* ordered Sc0.125Al0.875N (Cm), lithium-on-scandium substitution (Li_Sc), ordered alloy: DD-RSH-CAM distance from the Li atom to its nearest neighbour, N (charge 0) 1.90 Å, displacement of the Li atom from the lattice site (charge 0) 0.11 Å, distance from the Li atom to its nearest neighbour, N (charge -1) 1.93 Å, displacement of the Li atom from the lattice site (charge -1) 0.16 Å, distance from the Li atom to its nearest neighbour, N (charge -2) 2.00 Å, displacement of the Li atom from the lattice site (charge -2) 0.05 Å
* YAl3N4 (Cm), lithium-on-yttrium substitution (Li_Y), ordered alloy: HSE06 hybrid DFT distance from the Li atom to its nearest neighbour, N (charge +2) 1.84 Å, displacement of the Li atom from the lattice site (charge +2) 0.57 Å, distance from the Li atom to its nearest neighbour, N (charge +1) 1.89 Å, displacement of the Li atom from the lattice site (charge +1) 0.48 Å, distance from the Li atom to its nearest neighbour, N (charge 0) 1.92 Å, displacement of the Li atom from the lattice site (charge 0) 0.40 Å